First-principles data

We ran PBEsol ΔSCF on r2SCAN+rVV10 geometries on a C atom (bonded to 3 H and Si; one of 3 alike) of intact adsorbed SiMe3F on p(2×2) asymmetric-dimer reconstruction of clean Si(100) (θ = 0.85 nm⁻²) (remark: its lab check passed, but had no case like this; at best metastable, as a reacted form is lower) and found that its carbon 1s ionisation energy referred to the adsorbate-free surface's vacuum level after calibration against a single measured line is 289.89 eV.
When a C atom (bonded to 2 O and C, and to Si of the surface) of intact adsorbed CF3COOH on clean NiSi(010) slab (Miller indices referred to the Pnma cell with b shortest) (θ = 0.89 nm⁻²) is calculated with r2SCAN ΔSCF on r2SCAN+rVV10 geometries (remark: its lab check passed, but had no case like this; the thin slab distorts; the surface is metastable, as it has a lower form; at best metastable, as a reacted form is lower), the binding energy E_b of the carbon 1s level with respect to the Fermi energy after calibration to one experimental line is 287.30 eV.
When a C atom (bonded to O and W; one of 3 alike) of intact adsorbed W(CO)6 on (2×2)-O_hcp/Ru(0001) at θ_O = 0.25 (θ = 0.99 nm⁻²) is calculated with RPBE ΔSCF on r2SCAN+rVV10 geometries (remark: its lab check passed, but had no case like this; at best metastable, as a reacted form is lower), the binding energy E_b of the carbon 1s level with respect to the Fermi energy after calibration to one experimental line is 285.94 eV.
When a C atom (bonded to 3 H and C) of intact adsorbed EtOH on F-terminated m-HfO₂(-111) (18.3 F nm⁻²) (θ = 0.76 nm⁻²) is calculated with PBEsol ΔSCF on r2SCAN+rVV10 geometries (remark: its lab check passed, but had no case like this; the surface is metastable, as it has a lower form; a bond of the surface opens), the carbon 1s ionisation energy referred to the adsorbate-free surface's vacuum level after calibration against a single measured line is 291.02 eV.
When a C atom (in a molecule with no bond to the surface; bonded to 3 H and C; one of 2 alike) of intact adsorbed iPrOH on (101) surface of α-cristobalite SiO₂ with a single-silanol density of 4.9 nm⁻² (θ = 0.61 nm⁻²) is calculated with r2SCAN ΔSCF on r2SCAN+rVV10 geometries (remark: its lab check passed, but had no case like this), the carbon 1s ionisation energy referred to the adsorbate-free surface's vacuum level after calibration against a single measured line is 290.71 eV.
We ran PBEsol ΔSCF on r2SCAN+rVV10 geometries on a C atom (in C12H15Ru; bonded to H and 2 C; one of 3 alike) of reacted (benzene)(1,3-cyclohexadiene)ruthenium (turned into C12H15Ru (with H from the slab, on Si)) on hydrogen-passivated Si₀.₅Ge₀.₅(100)-2×1 surface (one H on each dimer atom) (θ = 0.82 nm⁻²) (remark: its lab check passed, but had no case like this; one random arrangement of the alloy; other products may be lower; less sure, as electrons probably drifted into a level that the hole pulls down) and found that its carbon 1s ionisation energy referred to the adsorbate-free surface's vacuum level after calibration against a single measured line is 289.43 eV.
We ran HSE06 ΔSCF on r2SCAN+rVV10 geometries on a C atom (bonded to 3 H and C; one of 2 alike) of intact adsorbed acetylacetone (enol) on p(2×2) asymmetric-dimer reconstruction of clean Ge(100) (θ = 0.78 nm⁻²) and found that its carbon 1s ionisation energy referred to the adsorbate-free surface's vacuum level after calibration against a single measured line is 289.46 eV.
When a C atom (bonded to 3 H and C; 0.5 Å above the adsorbate-free surface's top heavy atom; one of 3 alike) of intact adsorbed Si(OEt)4 on clean amorphous InGaZnO₄ surface (θ = 0.86 nm⁻²) is calculated with r2SCAN ΔSCF on r2SCAN+rVV10 geometries (remark: its lab check passed, but had no case like this; one small patch, and a learned potential made the glass; at best metastable, as a reacted form is lower), the carbon 1s ionisation energy referred to the adsorbate-free surface's vacuum level after calibration against a single measured line is 290.20 eV.
We ran RPBE ΔSCF on r2SCAN+rVV10 geometries on a C atom (bonded to H, 2 C and Mo; one of 6 alike) of intact adsorbed Mo(C6H6)2 on adsorbate-free Mo(110) (θ = 0.89 nm⁻²) (remark: its lab check passed, but had no case like this; partly dissociated, with a bond stretched by over 18%; at best metastable, as a reacted form is lower) and found that its binding energy E_b of the carbon 1s level with respect to the Fermi energy after calibration to one experimental line is 284.59 eV.
When a C atom (bonded to H and 2 N) of gaseous N,N'-diisopropylformamidine (HiPr-fmd) (free molecule) is calculated with RPBE ΔSCF on r2SCAN+rVV10 geometries, the C 1s photoelectron peak position on a vacuum-referenced binding-energy scale calibrated with one experimental line is 291.66 eV and the ΔE_B(C 1s) relative to C bound to 4 H in CH₄(g) is 0.82 eV.
When a C atom (bonded to 3 H and C) of gaseous N,N-dimethylpropylamine (NMe2Pr) (free molecule) is calculated with HSE06 ΔSCF on r2SCAN+rVV10 geometries, the C 1s photoelectron peak position on a vacuum-referenced binding-energy scale calibrated with one experimental line is 290.30 eV and the ΔE_B(C 1s) relative to C bound to 4 H in CH₄(g) is -0.54 eV.
When a C atom (bonded to H, 2 C and La; C-C 1.41 Å, C-La 2.85 Å; one of 6 alike) of gaseous tris(isopropylcyclopentadienyl)lanthanum (La(iPrCp)3) (free molecule) is calculated with RPBE ΔSCF on r2SCAN+rVV10 geometries (remark: its lab check passed, but lacked some of these elements), the C 1s photoelectron peak position on a vacuum-referenced binding-energy scale calibrated with one experimental line is 289.09 eV and the ΔE_B(C 1s) relative to C bound to 4 H in CH₄(g) is -1.75 eV.
When a C atom (bonded to 3 H, and to Rh of the surface) of intact adsorbed AlMe2Cl on adsorbate-free Rh(111) (θ = 1.01 nm⁻²) is calculated with r2SCAN ΔSCF on r2SCAN+rVV10 geometries (remark: its lab check passed, but had no case like this; partly dissociated, with a bond stretched by over 18%; at best metastable, as a reacted form is lower), the binding energy E_b of the carbon 1s level with respect to the Fermi energy after calibration to one experimental line is 283.56 eV.
We ran r2SCAN ΔSCF on r2SCAN+rVV10 geometries on a C atom (bonded to 2 H, O and C; one of 2 alike) of gaseous diethoxy(methyl)silane (SiHMe(OEt)2) (free molecule) and found that its C 1s photoelectron peak position on a vacuum-referenced binding-energy scale calibrated with one experimental line is 292.15 eV, its ΔE_B(C 1s) relative to C bound to 4 H in CH₄(g) is 1.31 eV, its initial-state part of BE(C 1s) − BE(1s of C bonded to 4 H in CH₄ gas) is 1.99 eV and its screening contribution to the C 1s binding energy shift with respect to C bound to 4 H atoms in gaseous CH₄ is -0.68 eV.
We ran HSE06 ΔSCF on r2SCAN+rVV10 geometries on a C atom (bonded to N and 3 C; one of 2 alike) of gaseous bis(tert-butylimido)bis(dimethylamido)molybdenum (Mo(NtBu)2(NMe2)2) (free molecule) (remark: its lab check passed, but lacked some of these elements) and found that its C 1s photoelectron peak position on a vacuum-referenced binding-energy scale calibrated with one experimental line is 291.10 eV and its ΔE_B(C 1s) relative to C bound to 4 H in CH₄(g) is 0.26 eV.
We ran RPBE ΔSCF on r2SCAN+rVV10 geometries on a C atom (in C3H9Si; bonded to 3 H and Si) of reacted SiMe3Cl (split into C3H9Si (on W) and Cl (on W)) on bare W(110) (coverage 0.88 per nm²) (remark: its lab check passed, but had no case like this; other products may be lower) and found that its binding energy E_b of the carbon 1s level with respect to the Fermi energy after calibration to one experimental line is 283.81 eV.
We ran PBEsol ΔSCF on r2SCAN+rVV10 geometries on a C atom (bonded to H, O and C, and to N of the surface) of intact adsorbed butanal on amorphous Si3N4 with 4.3 NH2 and 4.3 NH per nm² (coverage 0.86 per nm²) (remark: its lab check passed, but had no case like this; one small patch, and a learned potential made the glass; the surface is metastable, as it has a lower form; at best metastable, as a reacted form is lower) and found that its carbon 1s ionisation energy referred to the adsorbate-free surface's vacuum level after calibration against a single measured line is 291.13 eV.
When a C atom (bonded to H and 2 C) of gaseous propene (free molecule) is calculated with r2SCAN ΔSCF on r2SCAN+rVV10 geometries, the C 1s photoelectron peak position on a vacuum-referenced binding-energy scale calibrated with one experimental line is 290.76 eV, the ΔE_B(C 1s) relative to C bound to 4 H in CH₄(g) is -0.08 eV, the initial-state part of BE(C 1s) − BE(1s of C bonded to 4 H in CH₄ gas) is 0.73 eV and the screening contribution to the C 1s binding energy shift with respect to C bound to 4 H atoms in gaseous CH₄ is -0.81 eV.
When a C atom (bonded to 3 H and Al) of intact adsorbed AlMe on hydroxylated α-Al₂O₃(0001) (15.3 bridging OH/nm²) (θ = 0.73 nm⁻²) is calculated with PBEsol ΔSCF on r2SCAN+rVV10 geometries (remark: its lab check passed, but had no case like this; at best metastable, as a reacted form is lower; a bond of the surface opens), the carbon 1s ionisation energy referred to the adsorbate-free surface's vacuum level after calibration against a single measured line is 286.85 eV.
We ran r2SCAN ΔSCF on r2SCAN+rVV10 geometries on a C atom (in C4H13AlN; bonded to 3 H and C) of reacted AlH3(NEtMe2) (split into C4H13AlN (on Cu) and H (on Cu)) on adsorbate-free Cu(111) (θ = 1.14 nm⁻²) (remark: its lab check passed, but had no case like this; other products may be lower; the hole is probably overscreened in this small cell) and found that its binding energy E_b of the carbon 1s level with respect to the Fermi energy after calibration to one experimental line is 285.44 eV.
When a C atom (bonded to O and 2 C; one of 4 alike) of gaseous bis(acetylacetonato)zinc (Zn(acac)2) (free molecule) is calculated with r2SCAN ΔSCF on r2SCAN+rVV10 geometries (remark: its lab check passed, but lacked some of these elements), the C 1s photoelectron peak position on a vacuum-referenced binding-energy scale calibrated with one experimental line is 292.45 eV, the ΔE_B(C 1s) relative to C bound to 4 H in CH₄(g) is 1.61 eV, the initial-state part of BE(C 1s) − BE(1s of C bonded to 4 H in CH₄ gas) is 2.95 eV and the screening contribution to the C 1s binding energy shift with respect to C bound to 4 H atoms in gaseous CH₄ is -1.34 eV.
We ran PBEsol ΔSCF on r2SCAN+rVV10 geometries on a C atom (bonded to 2 H, N and C; one of 2 alike) of gaseous (diethylamino)silane (SiH3(NEt2)) (free molecule) and found that its C 1s photoelectron peak position on a vacuum-referenced binding-energy scale calibrated with one experimental line is 291.40 eV and its ΔE_B(C 1s) relative to C bound to 4 H in CH₄(g) is 0.56 eV.
When a C atom (bonded to 3 H and Al, and to Ir of the surface) of intact adsorbed AlMeCl2 on adsorbate-free Ir(111) (θ = 0.98 nm⁻²) is calculated with r2SCAN ΔSCF on r2SCAN+rVV10 geometries (remark: its lab check passed, but had no case like this), the binding energy E_b of the carbon 1s level with respect to the Fermi energy after calibration to one experimental line is 283.56 eV.
When a C atom (bonded to H and 2 C; C-C 1.39 Å; the higher in binding energy of 2 such; one of 2 alike) of gaseous benzenethiol (PhSH) (free molecule) is calculated with RPBE ΔSCF on r2SCAN+rVV10 geometries, the C 1s photoelectron peak position on a vacuum-referenced binding-energy scale calibrated with one experimental line is 290.25 eV and the ΔE_B(C 1s) relative to C bound to 4 H in CH₄(g) is -0.59 eV.